First-principles data

Task: estimate the MACE-MPA-0 (machine-learned potential) result for HfTi2VN4 (P3m1, trigonal).
Answer: formation energy -1.52 eV per atom

Task: estimate the LAK result for D019 WIr3 (remark: doubtful: it includes the strain energy of another functional's geometry).
Answer: formation energy -0.35 eV per atom

Task: estimate the r²SCAN+D3(BJ)-ATM result for ScIrCu (Cmcm, orthorhombic).
Answer: formation energy -0.59 eV per atom

Task: estimate the HSE06 result for CaGaSi (Imma, orthorhombic).
Answer: formation energy -0.31 eV per atom

Task: estimate the optPBE-vdW result for Sr2Mg2HfScAu4 (C222, orthorhombic).
Answer: formation energy -0.59 eV per atom

Task: estimate the PET-OMat-S+D3(BJ) (machine-learned potential) result for Cu2TeI2Br4 (P-1, triclinic).
Answer: formation energy -0.48 eV per atom

Task: estimate the HSE06 result for La4CdNiO4 (Cmmm, orthorhombic).
Answer: formation energy -2.32 eV per atom

Q: What does PBEsol give for ScGe2NbO8 (I-4m2, tetragonal)?
A: The formation energy is -2.36 eV per atom.

Q: What does SCAN+rVV10 give for Tl2PdClBr3 (Amm2, orthorhombic)?
A: The formation energy is -0.89 eV per atom.

Q: What does RPA@r²SCAN give for Sr2SnGaSi (Pm, monoclinic)?
A: The formation energy is -0.49 eV per atom.

Q: What does PBEsol give for Mg3Cd3S5Se (P3m1, trigonal)?
A: The formation energy is -1.00 eV per atom.

Task: estimate the HSE06 result for TaNbMoRh (F-43m, cubic) (remark: doubtful: it includes the strain energy of another functional's geometry).
Answer: formation energy -0.35 eV per atom

Q: What does PET-OMAD-S (machine-learned potential) give for ordered InAs0.5Sb0.5 (Pmm2, orthorhombic)?
A: The formation energy is -0.12 eV per atom.

Q: What does MS2 give for In5GaAs6 (P31m, trigonal) (remark: doubtful: it includes the strain energy of another functional's geometry)?
A: The formation energy is -0.24 eV per atom.

Task: estimate the optB88-vdW result for CaCu4Bi2 (R-3m, rhombohedral) (remark: doubtful: it includes the strain energy of another functional's geometry).
Answer: formation energy -0.09 eV per atom

Task: estimate the r²SCAN result for ScBiS2 (C2/c, monoclinic).
Answer: formation energy -1.45 eV per atom